diamond cubic Si (Fd-3m), Mn on Si's site, charge 0, spin 3/2, about C3v symmetry, nucleus: Si with 3 Si at 2.33 to 2.36 Å and 1 Mn at 2.48 Å, 2.48 Å from the atom with the most spin, mean of 3 alike | r²SCAN on HSE06 geometries (remark: may be spin-contaminated) | Voronoi spin population of the atom -0.175 electrons